formula  space group  case  theory  remark  total magnetic moment per atom [μB per atom]
rhombohedral FeNi6V6  R-3m  -  GGA-PBE  -  0.07
cubic Co8In3Mn4Zn  Pm-3m  (110) biaxial strain, ε = +1%  HISS  -  1.85
YMn3Ga9  C2/m  +1.5% uniaxial strain along [001]  HSE  -  0.71
monoclinic Fe3Pd8  C2/m  -  PBEsol+SOC  -  1.08
monoclinic Co4Cu3Ru  Cm  same cell size and shape as Rh3Co4Ru  GGA-PBEsol  -  0.86
trigonal Pt2S2Se4V  P-3m1  ferromagnetic configuration  DFT-LDA  -  0.15
tetragonal Mn2P2Sc  I4/mmm  -  PBEsol+SOC  -  0.26
orthorhombic AlGa2InMn2  Amm2  -  BEEF-vdW  -  0.48
orthorhombic AgCoCuPt  Pmm2  -  PBEsol+SOC  -  0.47
rhombohedral Ba3NiO4  R-3c  -  PBEsol+U  -  0.25
MgCdCoAs2O8  P1  +1.6% biaxial strain in the (001) plane  r²SCAN  -  0.23
hexagonal MoS2Te2Ti  P-6m2  -  HSE  -  0.01
tetragonal Ag2Cr  I4/mmm  -  WC  -  0.00
trigonal Fe2NbSe9Sr3  P-3m1  -  HSE  -  0.65
monoclinic F34Fe7Sn7  C2/m  -  GGA-PBEsol  not the ground state  0.71
tetragonal Fe2P2U  P4/nmm  (001) biaxial strain, ε_∥ = +1.5%, ε_⊥ = 0  optB86b-vdW  -  0.06
tetragonal As2La2MnS2Zn  P-4m2  (100) biaxial strain, ε_∥ = +1%, ε_⊥ = 0  HSEsol  -  0.00
Cr3AlN2  P63/mmc  on the lattice of Ti3AlN2  GGA-PBEsol  -  0.99
tetragonal Ge6Ir4Mn  I-42m  same cell size and shape as MnCo4Ge6  GAM  -  0.42
Heusler Au2CeIn  -  -  GGA-PBEsol  -  0.12
tetragonal Al5CoMn4  P4/mmm  (001) biaxial strain, ε_∥ = +1%, ε_⊥ = 0  GGA-PBEsol  -  0.90
tetragonal Al3CoNi8Ti4  P4/mmm  pressurized to 8 GPa  HSE  -  0.52
tetragonal Al4CuMnNi2  P4/mmm  -  HISS  -  0.42
monoclinic CrRh2Te4  C2/m  (100) biaxial strain, ε = -3%  r²SCAN  -  0.50
cubic Co2CrSn  Fm-3m  same cell size and shape as CrRh2Sn  r²SCAN  -  1.16
MnO  Cm  at 2 GPa  GGA-PBEsol  -  0.00
rhombohedral Fe3Hf2Mn  R-3m  -  mBEEF  -  1.22
tetragonal Fe5MnNi2  P4/mmm  -  GGA-PBEsol  -  1.87
hexagonal FeIn5Y3  P-62m  -  HSE  not the ground state  0.35
tetragonal Mo2Se7Sr3  I4/mmm  -  r²SCAN  -  0.33
rhombohedral BrEu2P  R-3m  uniaxially strained by +1% along [11-20]  r²SCAN  -  3.49
FeAl  Pm-3m  +1.6% biaxial strain in the (111) plane  DFT-LDA  -  0.31